DFT results

Calculations on YMg4Zr3 (Im-3m) with r2SCAN yield a cell volume per atom of 23 Å^3/atom.